Computed values

Compound & Space group & Theory & Polaronic hole mass [m_e] \\
\hline
Sr2GeSe4 & P21 & r2SCAN+rVV10 and r2SCAN & 1.5 \\